aqueous [Mn(C4H5O6)(H2O)4]⁺ ion, octahedral, sextet, ligand bound by 1 alcohol OH and 1 carboxyl O, protonated at alcohol O, carboxyl O and coordinated alcohol O; ligand, in any protonation state: L-tartrate by ωB97M-V/SMD//B3LYP-D4 with no outer waters -> intrinsic atomic orbital charge on Mn 1.46 e, intrinsic atomic orbital charge on the L-tartrate ligand -0.73 e, mean intrinsic atomic orbital charge per water ligand 0.07 e, intrinsic atomic orbital charge on the most positive H 0.436 e, spin population on Mn 4.80
SiI3N(C(CH3)(NCH3))(CH3) on the Ni/Si-terminated NiSi(010) surface (axis convention b < a < c) by optB88-vdW//rev-vdW-DF2 (remark: the same calculation in rev-vdW-DF2 missed its lab check; a lower, chelated state may have been missed) -> adsorption energy (negative if bound) -2.01 eV, formation energy (against CH4(g), NH3(g), SiH4(g), HI(g) and H2(g)) -0.32 eV